optB88-vdW predicts that monoclinic Sn3SiGe2O12 (space group #3) (remark: doubtful: it includes the strain energy of another functional's geometry) has a mixing energy relative to SnSiO4 and SnGeO4 in the P2 structure of 5.216 meV per atom.